orthorhombic NaMgLa2 (Pmm2, orthorhombic) / HSEsol / density of states within about 0.2 eV of the Fermi level: 0.713 states/eV per atom / mean Fermi velocity: 4.600 10⁵ m/s